DFT results

alpha-cristobalite SiO2 (101) surface carrying 4.9 × 10¹⁴ single silanols/cm², band of the Si-O stretch of OH bonded to Si (mixed with the motion of the slab's own bonds; 4 modes per cell) at the reacting site after the step B-O-H* + HfCl4 → B-O-HfCl3* + HCl (earlier: BCl3 binds at O-H and loses Cl as HCl, then H2O replaces the grafted group's Cl with OH, releasing HCl (twice)), lateral cell size 1.6 nm² by r²SCAN+rVV10 (remark: such values missed their lab check in r2SCAN+rVV10; the product may have lower forms) -> intensity-weighted harmonic frequency ΣI_iω_i/ΣI_i 961 cm^-1, harmonic vibrational frequency upon H-to-D isotopic substitution 949 cm^-1